We ran HSE06 hybrid DFT on a slab model of the (001) surface of Nb₂Cu (around 9 angstroms thick, outermost niobium swapped out for zirconium) and found that its WF is 4.08 eV.

We ran SevenNet-0 (machine-learned potential) on the V_Pd⁰ defect (9-fold site) in monoclinic Ca₃Pd₄Bi₂ [C2/m] (relative to the pure elements, supercell of 36 atoms) and found that its defect formation energy is 0.53 eV.

We ran AM05 on a (0001) film of Mn2Bi3 (about 9 Å thick, with Re for the outermost Mn) (remark: doubtful: the result may owe much to the strain of another method's geometry) and found that its magnetic moment per atom is 0.53 μ_B/atom.

We ran DFT-LDA on the (110) surface of AuAl [P4/nmm] (10.0 Å film) (remark: doubtful: it includes the strain energy of another functional's geometry) and found that its E_surf is 0.76 J m-2.

We ran MACE-MPA-0+D3(BJ) (machine-learned potential) on rhombohedral Pb₂InGa₃O₈ [R3̄m] and found that its bulk modulus B is 109 GPa.

We ran MACE-MPA-0 (machine-learned potential) on tetragonal FeAu₄Zn₃ [P4/mmm] and found that its volume per atom is 15.9 Å³ per atom.

We ran DD-RSH-CAM on tetragonal CuZn₂GaTe₄ [I4̄2m] and found that its calculated width of the largest electronic gap close to EF is 2.026 eV and its calculated ε(lowest unoccupied) − ε(highest occupied) is 2.026 eV.

When a (100) slab of tetragonal YBiV₂O₈ [I4̄m2] (3.6 Å slab) is calculated with GGA-PBEsol, the CBM depth below vacuum is 3.86 eV.

We ran HISS on orthorhombic Ta₂CN [Cmc2₁] and found that its calculated energy band gap is 0.00 eV.

When a (110) slab of tetragonal ordered Sr₀.₈Ca₀.₂Te [I4/mmm] (9.8 Å slab) is calculated with HSE06 hybrid DFT, the calculated energy band gap is 2.66 eV.

When a (001) slab of tetragonal Hf₂Pt₃ [I4/mmm] (7.3 Å slab) is calculated with r2SCAN meta-GGA (remark: doubtful), the WF is 5.11 eV.

We ran optB88-vdW on a neutral K interstitial in KICl2 [C2/c] (32-atom cell) and found that its M_tot per cell is 0.994 μB and its maximum site-projected spin moment is 0.202 μB.

When a (110) slab of tetragonal ordered Ba₀.₇₅Ca₀.₂₅ [P4/mmm] (13.5 Å slab) is calculated with r2SCAN meta-GGA, the E_surf is 0.35 J m-2.

When LiMgCl2Br [P21/m] is calculated with HISS+SOC, the calculated energy band gap is 6.67 eV.

When a (112̄0) slab of rhombohedral ordered AlAs₀.₄Sb₀.₆ [R3m] (4.2 Å slab) is calculated with DFT-LDA, the ionization potential (IP) is 5.50 eV.

We ran r²SCAN+SOC on a (112̄0) slab of hexagonal LaAgPb [P6₃mc] (7.3 Å slab) and found that its CBM depth below vacuum is 3.69 eV.

When the (11-20) surface of WRuNiSi3 [R3m] (3.9 Å film) is calculated with r2SCAN meta-GGA, the average DOS within approximately ±0.2 eV of the Fermi level is 0.617 states/eV per atom.

When monoclinic Ca₂WSeO₈ [P2/c] is calculated with r2SCAN meta-GGA, the theoretical density is 5.091 g cm⁻³, the mean nearest-neighbour (NN) spacing is 1.842 Å, the cell length a is 5.157 Å, the unit-cell edge length b is 11.48 Å, the lattice constant c is 5.189 Å and the angle β between the conventional lattice vectors a and c is 90.01 °.

We ran SevenNet-0+D3(BJ) (machine-learned potential) on the V_Al⁰ defect in orthorhombic AlB₄N₅ [Imm2] (relative to the pure elements, supercell of 50 atoms) and found that its defect formation energy is 5.46 eV.

When trigonal Pd₂NiTe₆ [P3̄1m] is calculated with PET-OMat-S (machine-learned potential), the c44 is 18.59 GPa, the isotropic Poisson ratio (VRH) is 0.320, the polycrystalline longitudinal elastic wave velocity vl is 3.285 km s⁻¹, the S-wave velocity of the polycrystalline material is 1.690 km s⁻¹ and the elastic Debye temperature θD is 193.8 K.

When the (001) surface of Ag6Al [C2/m] (12.6 Å film) is calculated with HSE06 hybrid DFT, the WF is 3.98 eV.

We ran DFT-LDA on the Cl_Se defect in triclinic La₆As₃TeSe₂ [P1̄] (1 in every 6 substituted) (remark: doubtful: it includes the strain energy of another functional's geometry) and found that its ΔE_sub is 0.19 eV.

When the (010) surface of MnP-type IrSi [Pnma] (9.7 Å film) is calculated with DFT-LDA, the average DOS within approximately ±0.2 eV of the Fermi level is 0.525 states/eV per atom.

We ran rev-vdW-DF2 on monoclinic GaSi₃C₃N [Pm] and found that its volume per atom is 10.7 Å³ per atom.

We ran vdW-DF-cx on the (100) surface of Nb2Se [C2/m] (20.8 Å film) and found that its WF is 3.76 eV.

When the Alᵢ⁰ defect in rhombohedral RhCo₂Al₄ [R3̄m] (28-site supercell) is calculated with r2SCAN meta-GGA, the maximum host-atom displacement Δr_max is 2.751 Å.

When a (010) slab of monoclinic Mg₃SSe₂ [Cc] (12.4 Å slab) is calculated with DFT-LDA, the calculated smallest direct gap is 2.666 eV.

When a (110) slab of tetragonal RhPd₅ [P4/mmm] (5.8 Å slab) is calculated with TASK (remark: doubtful), the average DOS within approximately ±0.2 eV of the Fermi level is 1.996 states/eV per atom.

We ran r2SCAN meta-GGA on the Cu_Zn defect in tetragonal ZnTa₂N₄ [I4₁/amd] (1 in every 4 substituted) and found that its cell length a is 6.165 Å, its lattice constant c is 8.730 Å, its mean distance between the dopant and its 4 nearest neighbours is 2.047 Å and its change in cell volume per atom is -0.209 %.

When the V_La⁰ defect in trigonal LaRh₂P₂ [P3₂21] (relative to the pure elements, supercell of 30 atoms) is calculated with r2SCAN meta-GGA, the defect formation energy is 3.89 eV.

When the P_Se defect (next to 1 Pb and 5 Sn) in orthorhombic PbSn₃Se₄ [Cmmm] (1 in every 16 substituted) is calculated with r2SCAN meta-GGA, the calculated ε(lowest unoccupied) − ε(highest occupied) is 0.000 eV.

When W substituting for Mo in MoN2 [P-6m2] (1 in 12) is calculated with HSE06 hybrid DFT, the calculated width of the largest electronic gap close to EF is 1.284 eV and the calculated ε(lowest unoccupied) − ε(highest occupied) is 1.284 eV.